DFT results

PBEsol gives PdNaCsO$_{2}$ [C2/m, No. 12] a formation energy per atom of -1.0 eV per atom.
HSE06 gives V$_{2}$ZrC [Cmcm, No. 63] a formation energy per atom of -0.4 eV per atom.
PBEsol+D3(BJ) gives TlKSi [P-6m2, No. 187] a formation energy per atom of 0.1 eV per atom.
HSE06 gives TiSc$_{2}$N [Immm, No. 71] (remark: doubtful: it includes the strain energy of another functional's geometry) a formation energy per atom of -1.0 eV per atom.
LDA predicts that In2GaAlN4 [P3m1, no. 156] (remark: doubtful: it includes the strain energy of another functional's geometry) has a formation energy per atom of -0.6 eV per atom.
MACE-MPA-0 (machine-learned potential) gives Sm$_{2}$BaO$_{3}$ [P-3m1, No. 164] a formation energy per atom of -2.8 eV per atom.
SCAN+rVV10 gives Au$_{2}$GeSe$_{3}$ [Cc, No. 9] (remark: doubtful: it includes the strain energy of another functional's geometry) a formation energy per atom of -0.1 eV per atom.
optB88-vdW predicts that Sr3CaN2Cl2 [R-3m] (remark: doubtful: it includes the strain energy of another functional's geometry) has a formation energy per atom of -1.7 eV per atom.
PBEsol predicts that Lu$_{4}$N$_{2}$S$_{2}$Se [C2/m, No. 12] has a formation energy per atom of -1.9 eV per atom.
PBEsol predicts that NbLuSi [P4/nmm, No. 129] has a formation energy per atom of -0.7 eV per atom.
OFR2 gives PtVSSe$_{3}$ [Pm, No. 6] (remark: doubtful: it includes the strain energy of another functional's geometry) a formation energy per atom of -0.6 eV per atom.
PBEsol gives InLa$_{3}$S$_{6}$ [R3, No. 146] a formation energy per atom of -1.7 eV per atom.
PET-MAD-S 1.6 (machine-learned potential) predicts that Li$_{2}$RbKI$_{4}$ [Amm2, No. 38] has a formation energy per atom of -1.7 eV per atom.
WC gives In$_{5}$RuLa [P4/mmm, No. 123] a formation energy per atom of -0.4 eV per atom.
PBEsol predicts that AuAsO2 [P21/m] has a formation energy per atom of -0.6 eV per atom.
LAK predicts that Ga$_{5}$InP$_{6}$ [P31m, No. 157] (remark: doubtful: it includes the strain energy of another functional's geometry) has a formation energy per atom of -0.5 eV per atom.